Simulation summary

Compound; Space group; Method; Remark; Formation energy from the elements [eV atom⁻¹]
CsCrAs2S7; C2; r²SCAN; not the ground state; -0.57